Computed values

Q: What does r2SCAN meta-GGA give for HfWO4 (space group Pmn2_1, #31)?
A: The N(E) within ~0.4 eV of E_F is 0.345 states/eV per atom.

Task: estimate the r2SCAN meta-GGA result for TaW3C4 (space group Pm-3m, #221).
Answer: N(E) within ~0.4 eV of E_F 0.439 states/eV per atom, G_H 173.8 GPa, polycrystalline Young's modulus (Hill) 451.2 GPa and highest Γ-point phonon frequency of the simulation cell 617.3 cm⁻¹

Task: estimate the DFT-LDA result for Ba2SrCo3O6 (space group C2) (remark: doubtful).
Answer: N(E) within ~0.4 eV of E_F 0.658 states/eV per atom and spin polarization around the Fermi energy -59.72 %

Task: estimate the DFT-LDA result for an ultrathin sheet of ordered HfS0.75TeSe0.25.
Answer: N(E) within ~0.4 eV of E_F 0.163 states/eV per atom

Task: estimate the PBEsol+U result for a neutral O interstitial in VIr3 (space group Pm-3m) (32-atom cell).
Answer: N(E) within ~0.4 eV of E_F 0.587 states/eV per atom

Q: What does DFT-LDA give for ZrTiInN (space group P-6m2, #187)?
A: The N(E) within ~0.4 eV of E_F is 0.507 states/eV per atom.

Task: estimate the DFT (PBEsol) result for Zn on the Al site (ZnAl) (11-fold site) in Sc3Ta3Al2N2 (space group Amm2, #38) (1 out of 6).
Answer: N(E) within ~0.4 eV of E_F 0.567 states/eV per atom

Task: estimate the DFT (PBE) result for a neutral Si vacancy (VSi) in TaSiAs (space group P4/nmm, #129) (cell size N_atoms = 24).
Answer: N(E) within ~0.4 eV of E_F 0.328 states/eV per atom

Q: What does DFT (PBE) give for Sr2CuO4 (space group I4/mmm, #139) (remark: doubtful)?
A: The N(E) within ~0.4 eV of E_F is 0.433 states/eV per atom.

Q: What does r2SCAN meta-GGA give for Nb (niobium) (remark: doubtful)?
A: The N(E) within ~0.4 eV of E_F is 1.308 states/eV per atom.

Task: estimate the r2SCAN meta-GGA result for Cd on the In site (CdIn) in Au2InGa2 (space group P6_3/mmc, #194) (1 out of 6).
Answer: N(E) within ~0.4 eV of E_F 0.321 states/eV per atom

Task: estimate the DFT (PBEsol) result for Ru4CoNiAl6 (space group Cmmm) (remark: doubtful).
Answer: N(E) within ~0.4 eV of E_F 0.520 states/eV per atom and spin polarization around the Fermi energy -11.58 %

Task: estimate the PBE+D3(BJ) result for TiTaTe4 (space group P-3m1, #164).
Answer: N(E) within ~0.4 eV of E_F 0.547 states/eV per atom

Q: What does DFT (PBE) give for a neutral S vacancy (VS) in Al2CS (space group R-3m, #166) (cell size N_atoms = 28) (remark: doubtful: the average over energy may be far from the value at the Fermi level itself, and can even change the other way)?
A: The N(E) within ~0.4 eV of E_F is 0.058 states/eV per atom.

Task: estimate the r2SCAN meta-GGA result for Sb on the As site (SbAs) in rock salt tin arsenide (6.25% Sb doping).
Answer: N(E) within ~0.4 eV of E_F 0.331 states/eV per atom

Task: estimate the DFT (PBEsol) result for Zr2AlN (space group P6_3/mmc, #194).
Answer: N(E) within ~0.4 eV of E_F 0.377 states/eV per atom